* low-density non-crystalline InGaZnO4 (mass density 5.24 g/cm³), O atom (bonded to 1 Ga and 2 Zn; 3.78 Å from the defect) at an O vacancy (charge +2; the missing O was bonded to 2 Ga and 1 Zn; nearest metals Ga at 2.2 Å, Zn at 2.3 Å, Ga at 2.6 Å, Zn at 3.0 Å and Ga at 3.3 Å): r2SCAN meta-GGA (remark: not checked against measurements; a learned potential made the glass; the structure isn't a minimum in HSE06; includes a lasting rearrangement of the glass; without the cell's charged background, about 0.2 eV higher per unit of positive charge; with the core hole its sign may differ) O 1s binding energy shift in the initial-state approximation, relative to the O mean in the pristine film -0.57 eV, initial-state ΔBE(O 1s) vs. the same atom without the defect -0.16 eV